With r²SCAN, we obtain for GaAs grown cation-first on Ga3InAs4 that is strained by +1% (remark: positive if it keeps its carrier in the second material) a conduction band offset of 0.138 eV.